crystal  system  theory  remark  segregation energy at the most stable site, relative to the most stable site in bulk Cu (negative = bound) [eV]
manganese at a coherent Σ3 (111)[11̄0] twin boundary in face-centered cubic copper  solute coverage of 1.51 nm⁻²  RPBE  the same calculation in r2SCAN missed its lab check; the solute's site lies off the boundary plane  0.02